DFT results

A substrate-free layer, 3.1 nm thick, parallel to the (111) plane of cubic copper (Fm-3m) (15 atomic layers, with 9 F atoms/nm² adsorbed in an ordered layer on the top face, 300 K, current along [1-21]) was studied in RPBE on rescaled r²SCAN geometries (remark: not checked against measurements), where its ballistic conductance per width (Fermi level shifted by -0.2 eV) equals 38.3 G₀/nm, its ballistic conductance per width (Fermi level shifted by -0.1 eV) equals 39.0 G₀/nm, its ballistic conductance per width (Fermi level shifted by +0.1 eV) equals 38.0 G₀/nm and its ballistic conductance per width (Fermi level shifted by +0.2 eV) equals 38.7 G₀/nm.